Simulation summary

We ran PW91 on Y3NbO7 (Cmmm, no. 65) (at 20 GPa) and found that its hole eff. mass (directional harmonic avg.) is 1.472 m₀.